According to RPA@PBEsol//r2SCAN+rVV10, HfCl4 adsorbed on Si(111), with one F on each top Si atom (coverage 0.87 per nm², intact) (remark: not checked against measurements; an idealized termination; at best metastable, as a reacted form is lower in r2SCAN+rVV10) has an adsorption energy (negative if bound) of -0.26 eV.

According to r2SCAN+rVV10//rev-vdW-DF2, the reaction N2H4* → 2 NH2* on Ru(10-15) (remark: not checked against measurements) has a reaction energy (each species adsorbed separately) of -2.54 eV.